A neutral W monovacancy in WMoGe₂Si₂ (P4mm) (periodic cell with 24 atoms) was studied in DFT (PBEsol), where its mean outward shift of the defect site's first shell of neighbours equals -0.038 Å and its largest shift of a host atom equals 0.073 Å. A neutral C-on-Si antisite (site 2 of 2) in 4H-silicon carbide (P6₃mc) ((0001)-oriented, in-plane biaxial strain of -0.75%, supercell size 32 atoms) was studied in DFT (PBE), where its mean outward shift of the defect site's first shell of neighbours equals -0.185 Å and its largest shift of a host atom equals 0.214 Å.